DFT results

## CdK₂Cl₃F in Immm
r2SCAN+rVV10 results
mean Bader charge (K): 0.87 e
mean Bader charge (Cd): 1.32 e
mean Bader charge (Cl): -0.76 e
mean Bader charge (F): -0.80 e